DFT results

According to r2SCAN, interstitial Ag in TlHfF7 (space group P21) (remark: in a cell of 18 atoms) has an Ag binding energy (one added atom) of -0.29 eV and a partial atomic volume of a single added Ag atom of 22.5 Å3.
At the r2SCAN+rVV10 level, interstitial Ag (Ag<sub>i</sub>) in CdIn<sub>2</sub>Sn<sub>2</sub>Se<sub>2</sub>S<sub>6</sub> (space group Imm2, No. 44) (remark: may include the filling of a band) shows an Ag binding energy (one added atom) of -0.07 eV.
At the r2SCAN level, interstitial Ag (Ag<sub>i</sub>) in HfV(PO<sub>4</sub>)<sub>3</sub> (space group R-3, No. 148) (remark: may include the filling of a band) shows an Ag binding energy (one added atom) of 0.30 eV.
According to r2SCAN, interstitial Ag (Ag<sub>i</sub>) in AlMo(PO<sub>4</sub>)<sub>3</sub> (space group R-3, No. 148) (remark: may include the filling of a band) has an Ag binding energy (one added atom) of 0.28 eV.
At the r2SCAN level, interstitial Ag (Ag<sub>i</sub>) in thallium barium fluoride (TlBaF<sub>5</sub>) (space group R-3, No. 148) (remark: may include the filling of a band) shows an Ag binding energy (one added atom) of 0.48 eV.
At the r2SCAN+rVV10 level, interstitial Ag (Ag<sub>i</sub>) in Mg<sub>14</sub>GeTe<sub>16</sub> (space group Cmm2, No. 35) (remark: in a cell of 31 atoms, may include the filling of a band) shows an Ag binding energy (one added atom) of 0.29 eV.